Relaxed structures from a DFT study of Au on Al's site at the Sb core of the 30° Shockley partial in AlSb (F-43m)

They can include metastable forms and reference structures, such as a clean host or a free molecule. Learned potentials proposed many of the starting structures, and made any amorphous part.

The defect in the dipole's cell (Al287AuSb288), relaxed in r2SCAN:
576
Lattice="23.3494 -21.4254 1.0394 22.1577 21.4254 -0.9375 0 0 17.4789" pbc="T T T"
Sb 13.61 10.252 -0.399
Al 16.152 11.135 -0.262
Al 31.223 11.065 -0.341
Sb 26.287 6.643 -0.178
Sb 18.733 6.696 -0.211
Al 28.799 7.512 -0.239
Al 21.262 7.57 -0.175
Sb 21.228 10.243 -0.188
Sb 28.732 10.17 -0.237
Al 23.753 11.122 -0.182
Sb 16.183 13.816 -0.234
Al 18.723 14.702 -0.154
Al 26.286 14.677 -0.17
Al 18.812 4.027 -0.139
Al 26.376 3.977 -0.119
Sb 23.762 13.797 -0.141
Sb 18.796 17.379 -0.062
Sb 26.32 17.353 -0.085
Al 24 0.425 0.04
Al 16.607 0.489 0.047
Al 21.336 18.283 -0.032
Sb 14.151 -0.429 0.141
Al 14.216 -3.096 0.304
Al 29.273 -3.119 0.253
Sb 31.911 -7.562 0.421
Au 11.665 -6.906 0.43
Sb 34.467 -3.908 0.416
Al 34.443 -6.612 0.524
Sb 11.866 -4.252 0.595
Sb 9.147 -7.746 0.702
Al 6.675 -3.178 0.789
Al 37.028 -3.061 0.909
Sb 6.713 -0.481 0.942
Al 4.265 0.474 1.05
Sb 44.903 -0.461 1.169
Al 42.403 0.451 1.231
Sb 4.617 3.133 1.319
Sb 37.195 -0.4 1.362
Al 7.188 3.994 1.394
Sb 7.241 6.678 1.494
Al 37.572 4.097 1.604
Sb 37.606 6.764 1.636
Al 9.789 7.546 1.702
Sb 12.44 3.074 1.831
Sb 35.07 3.263 1.803
Al 32.578 7.616 1.802
Sb 32.536 10.276 1.828
Al 12.342 11.174 1.761
Sb 14.909 6.685 1.87
Sb 30.087 6.672 1.939
Sb 17.427 10.25 1.937
Sb 10.46 -0.705 2.013
Al 14.97 4.008 1.954
Al 30.157 3.997 2.003
Sb 22.521 6.671 2.019
Al 25.042 7.549 2.009
Al 17.446 7.573 1.961
Sb 24.999 10.222 2.003
Al 19.961 11.133 1.995
Al 27.515 11.101 1.959
Sb 19.979 13.81 2.034
Sb 27.511 13.771 2.006
Sb 32.743 -0.452 2.118
Sb 20.079 3.12 2.069
Sb 27.652 3.101 2.07
Al 22.601 3.999 2.083
Al 22.509 14.698 2.053
Sb 22.568 17.374 2.146
Al 25.096 18.274 2.123
Sb 25.304 -0.462 2.22
Al 27.815 0.43 2.181
Al 20.249 0.454 2.246
Sb 17.743 -0.435 2.296
Al 12.829 0.449 2.265
Sb 20.401 -18.293 2.388
Al 22.922 -17.39 2.354
Sb 22.989 -14.714 2.434
Al 25.518 -13.827 2.448
Al 22.981 -6.688 2.442
Sb 22.931 -4.016 2.374
Al 17.907 -3.105 2.412
Al 25.454 -3.132 2.38
Al 17.963 -13.792 2.493
Sb 17.96 -11.121 2.514
Sb 25.543 -11.149 2.477
Al 28.076 -10.264 2.528
Al 20.48 -10.243 2.473
Sb 20.455 -7.57 2.45
Sb 28.071 -7.585 2.498
Al 15.36 -6.657 2.521
Sb 15.407 -3.991 2.513
Sb 30.568 -4.012 2.479
Al 33.094 -3.076 2.532
Al 12.857 -10.185 2.613
Al 30.604 -6.689 2.581
Al 35.057 0.723 2.613
Sb 33.164 -11.181 2.689
Sb 35.716 -7.554 2.741
Al 10.443 -3.321 2.65
Sb 12.82 -7.486 2.771
Al 7.876 -6.805 2.844
Sb 7.921 -4.132 2.913
Al 38.266 -6.697 2.98
Al 8.179 0.437 3.008
Sb 38.328 -4.017 3.069
Al 40.891 -3.138 3.17
Sb 3.088 -0.467 3.242
Al 0.595 0.456 3.302
Sb 41.152 -0.467 3.397
Al 38.655 0.409 3.496
Sb 8.508 3.07 3.567
Sb 38.8 3.113 3.736
Al 36.343 7.652 3.826
Al 11.079 3.913 3.948
Sb 11.074 6.617 3.918
Al 33.867 4.179 4
Sb 33.822 6.819 3.992
Al 13.608 7.557 4.031
Sb 13.61 10.252 3.972
Al 31.297 11.14 4.042
Al 28.828 7.563 4.129
Sb 28.788 10.234 4.132
Al 16.149 11.141 4.111
Sb 16.174 13.825 4.141
Sb 16.257 3.119 4.181
Sb 31.426 3.105 4.174
Al 18.793 4.005 4.236
Al 26.387 3.994 4.249
Sb 18.721 6.679 4.161
Sb 26.315 6.668 4.19
Al 21.251 7.561 4.197
Sb 21.223 10.237 4.182
Al 23.748 11.123 4.19
Sb 23.758 13.8 4.23
Al 18.715 14.704 4.221
Al 26.28 14.689 4.201
Al 31.523 0.409 4.329
Sb 23.876 3.107 4.276
Sb 18.776 17.381 4.321
Sb 26.354 17.37 4.277
Al 21.315 18.282 4.343
Sb 21.542 -0.453 4.419
Sb 29.023 -0.464 4.412
Al 24.045 0.437 4.397
Al 16.415 0.457 4.449
Sb 24.168 -18.29 4.533
Al 19.144 -17.392 4.588
Al 26.706 -17.391 4.55
Sb 26.78 -14.714 4.637
Al 21.726 -13.82 4.626
Sb 24.253 -7.582 4.634
Al 19.189 -6.685 4.633
Sb 19.164 -4.013 4.591
Sb 26.733 -4.026 4.588
Al 21.673 -3.124 4.554
Al 29.259 -3.126 4.63
Sb 13.885 -0.458 4.576
Sb 19.207 -14.711 4.659
Al 29.321 -13.831 4.706
Sb 21.742 -11.142 4.654
Sb 29.358 -11.147 4.725
Al 24.269 -10.257 4.657
Al 16.696 -10.238 4.704
Sb 16.663 -7.57 4.687
Al 26.784 -6.7 4.667
Al 14.108 -3.126 4.687
Sb 14.17 -11.098 4.772
Al 31.898 -10.253 4.848
Sb 31.917 -7.558 4.789
Sb 34.487 -3.905 4.78
Al 34.452 -6.611 4.89
Sb 9.104 -7.618 5.048
Al 11.58 -6.652 4.964
Sb 11.596 -3.965 4.952
Al 6.73 -3.175 5.136
Sb 6.986 -0.487 5.248
Al 35.118 0.721 5.228
Al 37.071 -3.094 5.257
Al 4.455 0.446 5.38
Sb 44.824 -0.46 5.563
Al 42.326 0.454 5.637
Sb 37.434 -0.466 5.709
Sb 4.642 3.121 5.679
Al 7.197 3.998 5.745
Al 37.599 4.102 5.934
Sb 7.248 6.682 5.851
Sb 37.614 6.771 5.992
Sb 35.116 3.239 6.128
Al 9.793 7.55 6.065
Al 12.342 11.178 6.131
Sb 12.399 3.052 6.224
Sb 14.896 6.668 6.244
Al 32.574 7.627 6.205
Sb 32.556 10.284 6.215
Al 14.946 3.985 6.334
Al 30.148 4.004 6.34
Sb 30.084 6.679 6.307
Al 17.436 7.562 6.331
Sb 17.422 10.241 6.304
Al 27.523 11.105 6.329
Sb 20.083 3.116 6.436
Sb 27.644 3.104 6.44
Sb 22.525 6.671 6.386
Al 25.046 7.552 6.375
Sb 25.005 10.224 6.369
Al 19.957 11.127 6.364
Sb 19.978 13.804 6.401
Sb 27.499 13.775 6.379
Al 22.506 14.698 6.422
Sb 32.965 -0.392 6.47
Al 22.604 3.999 6.45
Sb 22.575 17.375 6.505
Al 25.102 18.283 6.477
Sb 17.765 -0.452 6.597
Sb 25.274 -0.465 6.612
Al 20.265 0.448 6.578
Al 27.774 0.432 6.583
Al 22.909 -17.388 6.727
Sb 20.383 -18.29 6.761
Sb 22.983 -14.711 6.805
Al 25.511 -13.817 6.819
Sb 25.543 -11.14 6.846
Al 20.482 -10.244 6.841
Sb 20.457 -7.571 6.822
Al 22.982 -6.691 6.812
Sb 15.387 -4.031 6.847
Sb 22.932 -4.018 6.753
Sb 30.594 -3.99 6.843
Al 17.888 -3.123 6.761
Al 25.452 -3.134 6.755
Al 12.667 0.436 6.817
Al 17.97 -13.793 6.856
Sb 17.961 -11.122 6.883
Al 28.079 -10.256 6.899
Sb 28.082 -7.576 6.865
Al 15.424 -6.702 6.893
Al 30.617 -6.673 6.947
Al 33.126 -3.041 6.889
Al 12.921 -10.289 6.996
Sb 12.929 -7.632 7.021
Sb 33.166 -11.179 7.057
Sb 35.712 -7.55 7.114
Al 7.847 -6.769 7.25
Al 10.365 -3.259 7.237
Sb 7.862 -4.108 7.332
Al 38.26 -6.691 7.363
Sb 38.311 -4.009 7.467
Sb 3.131 -0.457 7.536
Al 40.871 -3.126 7.555
Al 0.632 0.458 7.618
Al 7.999 0.484 7.567
Sb 10.37 -0.647 7.835
Sb 41.059 -0.448 7.82
Al 38.553 0.487 7.956
Sb 8.46 3.114 7.958
Sb 38.781 3.167 8.118
Al 36.359 7.614 8.211
Al 11.053 3.929 8.329
Al 33.866 4.055 8.343
Sb 11.063 6.628 8.291
Sb 33.85 6.726 8.349
Sb 13.609 10.254 8.341
Al 13.602 7.56 8.4
Al 31.288 11.135 8.412
Sb 16.277 3.116 8.546
Sb 31.391 3.131 8.532
Sb 18.728 6.686 8.529
Al 28.822 7.55 8.502
Sb 28.784 10.222 8.501
Al 16.151 11.136 8.478
Sb 16.183 13.818 8.508
Al 31.61 0.469 8.614
Sb 23.871 3.104 8.648
Al 18.801 4.014 8.601
Al 26.385 3.994 8.621
Sb 26.307 6.666 8.562
Al 21.257 7.564 8.565
Sb 21.225 10.238 8.551
Al 23.75 11.121 8.558
Sb 23.748 13.797 8.603
Al 18.724 14.704 8.589
Al 26.265 14.686 8.575
Sb 29.102 -0.454 8.745
Sb 18.798 17.38 8.679
Sb 26.301 17.361 8.657
Al 21.34 18.284 8.71
Sb 21.493 -0.452 8.799
Al 24.004 0.433 8.779
Al 16.575 0.46 8.79
Sb 24.174 -18.289 8.894
Al 26.712 -17.391 8.906
Al 21.653 -3.123 8.923
Sb 14.12 -0.485 8.883
Al 19.144 -17.385 8.966
Sb 19.204 -14.706 9.033
Sb 26.782 -14.714 8.998
Al 21.725 -13.818 8.998
Sb 21.744 -11.141 9.024
Al 24.271 -10.255 9.028
Sb 24.262 -7.579 9.002
Al 19.2 -6.686 9.013
Al 26.793 -6.695 9.034
Sb 19.14 -4.012 8.957
Sb 26.747 -4.019 8.955
Al 14.145 -3.167 9.046
Al 29.275 -3.12 8.992
Al 29.325 -13.838 9.072
Sb 29.357 -11.153 9.095
Al 16.702 -10.251 9.085
Sb 16.687 -7.579 9.073
Sb 14.189 -11.145 9.173
Al 31.896 -10.256 9.217
Sb 31.911 -7.561 9.161
Al 11.672 -6.863 9.227
Sb 34.469 -3.907 9.155
Al 34.444 -6.611 9.263
Sb 11.715 -4.233 9.27
Sb 9.128 -7.636 9.397
Al 6.644 -3.152 9.53
Al 37.03 -3.059 9.648
Sb 6.701 -0.46 9.686
Al 4.251 0.481 9.794
Sb 44.905 -0.459 9.91
Al 42.404 0.453 9.971
Sb 37.199 -0.397 10.101
Sb 4.607 3.14 10.06
Al 7.174 4.009 10.138
Sb 7.236 6.689 10.236
Al 37.578 4.084 10.346
Sb 37.616 6.747 10.383
Al 9.787 7.549 10.443
Sb 35.073 3.258 10.543
Al 32.583 7.614 10.539
Al 12.341 11.175 10.501
Sb 12.44 3.077 10.568
Sb 14.909 6.686 10.608
Sb 32.565 10.272 10.565
Al 14.968 4.009 10.692
Al 30.159 3.998 10.741
Sb 30.091 6.674 10.676
Al 17.446 7.573 10.699
Al 25.044 7.554 10.747
Sb 25.007 10.226 10.737
Sb 17.426 10.25 10.676
Al 19.96 11.133 10.734
Al 27.525 11.108 10.695
Sb 27.518 13.779 10.737
Sb 10.441 -0.666 10.757
Sb 20.077 3.116 10.808
Sb 27.653 3.104 10.808
Al 22.599 3.998 10.821
Sb 22.523 6.671 10.757
Sb 19.98 13.81 10.777
Al 22.51 14.699 10.801
Sb 32.744 -0.455 10.857
Al 27.817 0.432 10.919
Sb 22.571 17.375 10.892
Al 25.099 18.276 10.876
Sb 25.306 -0.461 10.958
Sb 17.735 -0.448 11.032
Al 20.242 0.448 10.983
Al 12.825 0.452 11.002
Sb 20.398 -18.29 11.128
Al 22.919 -17.388 11.094
Sb 22.935 -4.016 11.113
Al 17.884 -3.12 11.143
Al 25.456 -3.131 11.119
Sb 22.985 -14.712 11.175
Al 17.967 -13.799 11.235
Al 25.516 -13.826 11.189
Sb 25.54 -11.148 11.218
Al 20.488 -10.246 11.214
Sb 20.475 -7.574 11.193
Sb 28.069 -7.587 11.238
Al 22.994 -6.689 11.182
Sb 15.385 -4.03 11.238
Sb 30.568 -4.014 11.219
Sb 17.969 -11.128 11.261
Al 28.074 -10.265 11.269
Al 15.429 -6.705 11.269
Al 30.603 -6.69 11.32
Al 33.094 -3.078 11.271
Sb 33.163 -11.179 11.43
Al 12.934 -10.298 11.391
Sb 12.937 -7.641 11.39
Al 10.404 -3.281 11.382
Al 35.058 0.72 11.355
Sb 35.715 -7.553 11.481
Al 7.87 -6.766 11.598
Al 38.265 -6.695 11.721
Sb 7.894 -4.102 11.659
Sb 38.329 -4.016 11.809
Al 8.164 0.449 11.759
Al 40.892 -3.137 11.911
Sb 3.088 -0.466 11.99
Al 0.594 0.457 12.046
Sb 41.154 -0.467 12.137
Al 38.656 0.409 12.24
Sb 8.5 3.078 12.307
Sb 38.8 3.112 12.486
Al 36.36 7.619 12.588
Al 11.077 3.909 12.686
Al 33.868 4.176 12.739
Sb 11.073 6.615 12.657
Sb 33.826 6.814 12.729
Sb 13.609 10.252 12.711
Al 13.607 7.556 12.769
Al 16.149 11.141 12.85
Al 31.303 11.128 12.77
Sb 16.257 3.116 12.917
Sb 31.426 3.102 12.912
Sb 18.721 6.679 12.899
Sb 26.315 6.667 12.927
Al 21.252 7.561 12.934
Al 28.829 7.56 12.866
Sb 21.225 10.238 12.919
Sb 28.79 10.231 12.866
Al 23.751 11.123 12.925
Sb 16.173 13.825 12.881
Al 26.305 14.687 12.95
Sb 23.876 3.107 13.013
Al 18.792 4.004 12.974
Al 26.387 3.994 12.987
Sb 23.776 13.801 12.973
Al 18.714 14.704 12.963
Sb 26.367 17.367 13.03
Sb 29.022 -0.465 13.15
Al 24.045 0.437 13.134
Al 31.523 0.407 13.067
Sb 18.776 17.381 13.061
Al 21.315 18.282 13.087
Sb 21.542 -0.452 13.155
Al 16.413 0.453 13.185
Sb 24.165 -18.289 13.275
Al 19.143 -17.391 13.332
Al 26.703 -17.389 13.294
Sb 19.16 -4.015 13.32
Sb 26.733 -4.027 13.327
Al 21.669 -3.123 13.288
Sb 13.887 -0.469 13.305
Sb 19.205 -14.711 13.407
Sb 26.778 -14.713 13.379
Al 21.725 -13.819 13.369
Sb 21.741 -11.141 13.401
Al 24.268 -10.257 13.4
Sb 16.704 -7.575 13.439
Sb 24.253 -7.581 13.381
Al 19.213 -6.687 13.378
Al 26.784 -6.701 13.41
Al 14.11 -3.139 13.414
Al 29.258 -3.126 13.369
Al 29.319 -13.831 13.453
Sb 29.356 -11.147 13.469
Al 16.707 -10.243 13.456
Sb 31.915 -7.558 13.53
Al 11.637 -6.718 13.528
Sb 34.486 -3.906 13.52
Sb 14.202 -11.151 13.554
Al 31.896 -10.253 13.589
Al 34.45 -6.611 13.63
Sb 11.612 -4.023 13.635
Sb 9.142 -7.632 13.755
Al 6.748 -3.187 13.912
Al 37.069 -3.094 13.998
Sb 6.988 -0.497 14.001
Al 35.117 0.721 13.971
Al 4.458 0.442 14.128
Sb 44.823 -0.46 14.306
Al 42.325 0.454 14.379
Sb 4.644 3.118 14.42
Sb 37.433 -0.467 14.451
Al 7.202 3.988 14.493
Sb 7.25 6.673 14.597
Al 37.6 4.099 14.69
Sb 37.616 6.763 14.761
Al 9.794 7.546 14.805
Sb 35.115 3.239 14.87
Al 32.573 7.628 14.937
Al 12.341 11.176 14.87
Sb 12.398 3.04 14.961
Sb 14.896 6.665 14.981
Sb 30.083 6.675 15.044
Sb 17.423 10.241 15.042
Sb 32.551 10.283 14.951
Al 14.945 3.981 15.069
Al 30.147 4.001 15.077
Sb 22.524 6.671 15.124
Al 25.045 7.549 15.112
Al 17.436 7.561 15.068
Sb 25 10.221 15.104
Al 19.959 11.126 15.102
Al 27.519 11.095 15.062
Sb 19.983 13.804 15.139
Sb 27.543 13.764 15.122
Sb 32.964 -0.392 15.21
Sb 20.085 3.119 15.174
Sb 27.643 3.101 15.178
Al 22.605 3.999 15.188
Al 22.513 14.696 15.161
Sb 22.578 17.373 15.246
Al 25.107 18.277 15.224
Sb 17.772 -0.446 15.331
Al 27.772 0.43 15.32
Al 20.27 0.451 15.314
Sb 25.273 -0.466 15.35
Sb 20.383 -18.291 15.504
Al 22.908 -17.388 15.469
Sb 22.982 -14.711 15.547
Sb 22.927 -4.018 15.49
Al 17.893 -3.117 15.491
Al 25.448 -3.135 15.493
Al 12.669 0.419 15.548
Al 17.967 -13.788 15.606
Al 25.511 -13.817 15.562
Sb 17.96 -11.117 15.641
Sb 25.543 -11.14 15.588
Al 28.078 -10.256 15.641
Al 20.481 -10.241 15.59
Sb 20.454 -7.569 15.579
Sb 28.08 -7.575 15.608
Al 15.389 -6.697 15.602
Al 22.979 -6.691 15.56
Sb 15.398 -4.022 15.577
Sb 30.592 -3.99 15.583
Al 33.124 -3.041 15.628
Al 12.899 -10.236 15.718
Sb 12.896 -7.583 15.656
Al 30.616 -6.673 15.688
Sb 33.165 -11.182 15.797
Sb 35.711 -7.552 15.853
Al 7.927 -6.825 16.004
Al 10.448 -3.391 15.985
Al 38.258 -6.692 16.102
Sb 7.915 -4.158 16.088
Sb 38.309 -4.011 16.207
Al 40.869 -3.128 16.294
Sb 3.131 -0.462 16.279
Al 8.038 0.439 16.309
Al 0.633 0.457 16.36
Sb 10.403 -0.744 16.56
Sb 41.058 -0.45 16.56
Al 38.552 0.484 16.699
Sb 8.479 3.081 16.698
Sb 38.783 3.16 16.867
Sb 11.066 6.624 17.03
Al 36.341 7.659 16.957
Al 11.06 3.924 17.068
Al 33.865 4.063 17.082
Sb 33.845 6.736 17.088
Al 13.604 7.557 17.139
Sb 16.289 3.138 17.284
Sb 31.391 3.134 17.271
Al 31.609 0.471 17.353
Sb 23.863 3.094 17.387
Sb 21.489 -0.455 17.538
Sb 29.101 -0.453 17.484
Sb 24.178 -18.291 17.634
Al 26.716 -17.395 17.647
Al 19.143 -17.385 17.709
Sb 26.784 -14.717 17.738
Al 21.726 -13.817 17.74
Sb 24.261 -7.578 17.747
Sb 19.135 -4.009 17.695
Sb 26.744 -4.018 17.694
Al 21.649 -3.126 17.661
Sb 19.205 -14.706 17.777
Al 29.327 -13.842 17.813
Sb 29.359 -11.155 17.835
Sb 21.745 -11.14 17.768
Al 24.271 -10.254 17.77
Al 16.678 -10.227 17.828
Sb 16.631 -7.556 17.813
Al 19.161 -6.684 17.756
Al 26.791 -6.693 17.777
Sb 14.152 -11.085 17.913
Al 31.897 -10.257 17.956
